compound & space group & theory & formation energy from the elements [eV per atom] \\
\hline
Mg3Zr5Rh2Cd2 & F-43m & r2SCAN & -0.37 \\